DFT results

| crystal | space group | method | remark | ΔHf [eV atom⁻¹] |
|---|---|---|---|---|
| ZrTi4Mn | C2/m | LDA | doubtful: it includes the strain energy of another functional's geometry | -0.06 |